Computed values

Within HSE06 ΔSCF on r²SCAN geometries, an O atom (neighbours Ga at 2.05 Å (which has 5 O), In at 2.16 Å (5 O), In at 2.21 Å (4 O), In at 2.23 Å (5 O); 2.44 Å from the defect) at an O vacancy (charge 0; the missing O was bonded to 2 In and 1 Ga; nearest metals In at 2.4 Å, In at 2.5 Å, Ga at 3.1 Å, Ga at 3.4 Å and In at 3.5 Å) in amorphous InGaZnO4 with a low mass density of 5.24 g cm⁻³ (remark: not checked against measurements; a learned potential made the glass) is found to have a ΔEB(O 1s) with respect to the pristine-film O average of 0.50 eV.